First-principles data

## clean (0001) surface of ruthenium in comparison with amorphous TiO$_2$ bearing 4.1 OH per square nanometer, initial uptake of bis(ethylcyclopentadienyl)ruthenium after the inhibitor acetic acid (100 Pa; a layer with a one-molecule gap in each cell wherever it stays), precursor at 10 Pa
transition-state theory on rev-vdW-DF2//r²SCAN+rVV10 (no better than guessing on published processes) results
remark: this method missed its lab check on sticking probabilities; first steps on ideal surfaces, not a film's selectivity; one patch of a glass that a learned potential made; this approach missed its lab check on selectivity; uptake on Ru(0001) is rough; uptake on TiO2 is rough
log10 of the uptake rate on Ru(0001) over that on TiO2 (150 °C): 7.6
log10 of the uptake rate on Ru(0001) over that on TiO2 (250 °C): 6.6
log10 of the uptake rate on Ru(0001) over that on TiO2 (350 °C): 5.3